Calculated properties

EuZr(BO3)2 in P63/m
functional: r2SCAN
E_f: -3.1 eV atom⁻¹

PaLuCeO6 in Cmcm
functional: HSE06
atomic volume: 13 Å3/atom